* Sr2LuPO6 (space group Fm-3m, No. 225), initial space group R-3: BEEF-vdW relative energy vs. the Fm-3m polymorph 0.00 meV/atom
* Ba2AuP (space group R-3m, No. 166): WC (remark: doubtful: it includes the strain energy of another functional's geometry) relative energy vs. the Fm-3m polymorph 63.82 meV/atom